First-principles data

With transition-state theory on RPBE with r2SCAN+rVV10's prefactor, we obtain for a single Ag adatom on Ir(111) under 3% of biaxial compression (remark: not checked against measurements; only a scale, as the barrier is under 3 kT) an adatom hop rate per path along the easy diffusion direction at 25 °C of 7.5e+10 s⁻¹, an adatom hop rate per path along the easy diffusion direction at 100 °C of 1.3e+11 s⁻¹, an adatom hop rate per path along the easy diffusion direction at 250 °C of 2.5e+11 s⁻¹ and an adatom hop rate per path along the easy diffusion direction at 400 °C of 3.6e+11 s⁻¹.